DFT results

LDA gives tetragonal MgNbNi₂ (P4/mmm) a bulk modulus B of 147 GPa.